{"compound": "(210) CsRuC3N3 surface", "space_group": "Fm-3m", "method": "r²SCAN+rVV10", "remark": "may be polar", "surface energy per unit area [J m-2]": 0.95}